First-principles data

Calculations on F diffusing interstitially in trigonal W2C (tungsten carbide) (P-31m) (slowest axis ∥ [001]) with r2SCAN + harmonic transition-state theory (remark: not checked against measurements; most of the impurity would be trapped at vacancies, so a measured diffusivity would be lower; reaching this path from the most stable site may cost more) yield a base-10 logarithm of the diffusivity D (m²/s) at 100 °C of -39.5, a base-10 logarithm of the diffusivity D (m²/s) at 400 °C of -24.9, a base-10 logarithm of the diffusivity D (m²/s) at 800 °C of -18.2, an activation energy for diffusion from the Arrhenius slope at 400 °C of 2.41 eV and a common logarithm of the diffusion frequency factor D₀ in m²/s at 400 °C of -6.9.
Calculations on H diffusing interstitially in hexagonal NbSi2 (niobium silicide) (P6222) ((001) in-plane diffusion, the slowest direction, tunnelling not included) with RPBE + harmonic transition-state theory on rescaled r2SCAN geometries and vibrations (remark: not checked against measurements) yield a base-10 logarithm of the diffusivity D (m²/s) at 100 °C of -12.6, a base-10 logarithm of the diffusivity D (m²/s) at 400 °C of -9.9, a base-10 logarithm of the diffusivity D (m²/s) at 800 °C of -8.6, an activation energy for diffusion from the Arrhenius slope at 400 °C of 0.46 eV and a common logarithm of the diffusion frequency factor D₀ in m²/s at 400 °C of -6.4.